First-principles data

Hf3VSe8 in No. 166 by rev-vdW-DF2 (remark: doubtful) -> average DOS within approximately ±0.4 eV of the Fermi level 0.378 states/eV per atom, highest spin magnetic moment among all atomic sites 1.249 Bohr magnetons
Mn3Al5 in No. 65 by DFT (r2SCAN) -> average DOS within approximately ±0.4 eV of the Fermi level 0.370 states/eV per atom, highest spin magnetic moment among all atomic sites 2.998 Bohr magnetons
NbCo2 in No. 194, uniaxially strained by -1.5% along [0001] by DFT-PBEsol -> average DOS within approximately ±0.4 eV of the Fermi level 1.429 states/eV per atom, spin polarization around the Fermi energy -6.57 %, highest spin magnetic moment among all atomic sites 0.698 Bohr magnetons, energy difference ΔE with respect to the unstrained lattice 2.760 meV per atom, σ (uniaxial, tension positive) -5.258 GPa
Sn in No. 63 by DFT-PBEsol -> average DOS within approximately ±0.4 eV of the Fermi level 0.093 states/eV per atom
TiRuSi in No. 62, [010] axis strained by +2%, remaining dimensions unchanged by AM05 (remark: doubtful: the average over energy may be far from the value at the Fermi level itself, and can even change the other way) -> average DOS within approximately ±0.4 eV of the Fermi level 0.572 states/eV per atom
Co8BC3 in No. 12, ISPIN = 1 by DFT-PBEsol -> average DOS within approximately ±0.4 eV of the Fermi level 1.100 states/eV per atom, total energy with respect to the ferromagnetically initialised solution 0.14 meV per Co atom
Ti5Mo3C2N2 in No. 5 by hybrid DFT (HSE06) -> average DOS within approximately ±0.4 eV of the Fermi level 0.413 states/eV per atom
CuO in No. 64 by WC -> average DOS within approximately ±0.4 eV of the Fermi level 0.727 states/eV per atom
BaCo4O7 in No. 176 by DFT (r2SCAN) (remark: not the ground state) -> average DOS within approximately ±0.4 eV of the Fermi level 0.531 states/eV per atom, spin polarization around the Fermi energy -50.99 %, highest spin magnetic moment among all atomic sites 2.739 Bohr magnetons
WAl12 in No. 204 by DFT (LDA) -> average DOS within approximately ±0.4 eV of the Fermi level 0.342 states/eV per atom
SrBeSi in Pnma by DFT-PBEsol -> average DOS within approximately ±0.4 eV of the Fermi level 0.237 states/eV per atom
W3VMn8 in No. 156 by DFT-PBEsol -> average DOS within approximately ±0.4 eV of the Fermi level 1.342 states/eV per atom
HfMoSn2S8 in No. 12, -0.8% (001) biaxial strain by DFT (r2SCAN) -> average DOS within approximately ±0.4 eV of the Fermi level 0.431 states/eV per atom, energy difference ΔE with respect to the unstrained lattice 1.032 meV per atom, avg. in-plane stress (+ = tension) -0.821 GPa
IrGa4Al in No. 140, -2.4% (001) biaxial strain by optB88-vdW (remark: doubtful: the average over energy may be far from the value at the Fermi level itself, and can even change the other way) -> average DOS within approximately ±0.4 eV of the Fermi level 0.379 states/eV per atom
Zr5Ga6 in No. 65 by DFT-PBEsol -> average DOS within approximately ±0.4 eV of the Fermi level 0.585 states/eV per atom
CoNiAgAl3 in No. 99 by PBEsol+SOC -> average DOS within approximately ±0.4 eV of the Fermi level 0.390 states/eV per atom, highest spin magnetic moment among all atomic sites 0.477 Bohr magnetons, maximum magnitude of the site-projected orbital moment 0.019 Bohr magnetons
Cr4ZrSe8 in No. 164 by DFT-PBEsol -> average DOS within approximately ±0.4 eV of the Fermi level 0.428 states/eV per atom, spin polarization around the Fermi energy 52.20 %, highest spin magnetic moment among all atomic sites 2.739 Bohr magnetons
In4SiS3 in No. 65 by v2-sregTM -> average DOS within approximately ±0.4 eV of the Fermi level 0.297 states/eV per atom
Sc6Ru4FeCo in P4/mmm, +1% uniaxial strain along [100] by DFT-PBEsol -> average DOS within approximately ±0.4 eV of the Fermi level 0.874 states/eV per atom, spin polarization around the Fermi energy -21.41 %, highest spin magnetic moment among all atomic sites 1.781 Bohr magnetons, energy difference ΔE with respect to the unstrained lattice 0.900 meV per atom, σ (uniaxial, tension positive) 1.795 GPa
In3Ga3PSb5 in No. 25 by LDA (VWN) -> average DOS within approximately ±0.4 eV of the Fermi level 0.404 states/eV per atom
Co2Cu5Ni5 in No. 12 by optPBE-vdW -> average DOS within approximately ±0.4 eV of the Fermi level 1.102 states/eV per atom, spin polarization around the Fermi energy -53.58 %, highest spin magnetic moment among all atomic sites 1.682 Bohr magnetons
Ir2CoPdSi2 in P3m1, -2% biaxial strain in the (0001) plane by optB88-vdW -> average DOS within approximately ±0.4 eV of the Fermi level 0.656 states/eV per atom, spin polarization around the Fermi energy -26.88 %, highest spin magnetic moment among all atomic sites 1.135 Bohr magnetons
MnSe2 in P-3m1, spins up-up-down by r²SCAN+rVV10 -> average DOS within approximately ±0.4 eV of the Fermi level 0.326 states/eV per atom, spin polarization around the Fermi energy 16.57 %, highest spin magnetic moment among all atomic sites 3.335 Bohr magnetons, ΔE vs. the calculation with initially parallel spins 59.52 meV per Mn atom; vs measured: MnSe2 (cubic, Pa-3): ordered moment 5 μB (for Mn, 4.2 K)
MnFe8Pt3 in P2/m by DFT-PBEsol (remark: not the ground state) -> average DOS within approximately ±0.4 eV of the Fermi level 1.271 states/eV per atom, spin polarization around the Fermi energy -15.74 %, highest spin magnetic moment among all atomic sites 2.753 Bohr magnetons, Poisson's ratio (Hill) 0.356, polycrystalline longitudinal sound velocity 4.296 km s⁻¹, v_t (polycrystal) 2.030 km s⁻¹